LaO3Y (P1, #1), neutral oxygen vacancy defect (Vac_O) (site 7 of 9), 30-atom cell / HSE06@PBE / calculated widest gap near the Fermi level: 3.659 eV / calculated gap between filled and empty levels: 1.284 eV
ordered Cd0.5Zn0.5S (P-4m2, #115) / mBJ / calculated widest gap near the Fermi level: 2.961 eV / calculated gap between filled and empty levels: 2.961 eV
LuNaSSe (I41md, #109), neutral sodium-on-lutetium antisite defect (Na_Lu), 32-atom cell / r2SCAN meta-GGA (remark: doubtful: the moment doesn't fit the electron count, so bands are partly filled on this k-mesh) / calculated widest gap near the Fermi level: 2.346 eV / calculated gap between filled and empty levels: 0.000 eV
LuO6ScY2 (P3m1, #156) / r2SCAN meta-GGA / calculated widest gap near the Fermi level: 4.139 eV / calculated gap between filled and empty levels: 4.139 eV